{"compound": "ordered Ta3W0.5Mo0.5 (100)", "space_group": "I4/mmm, No. 139", "system": "4.6 Å film", "method": "DFT-HSE06", "work function Φ [eV]": 4.72}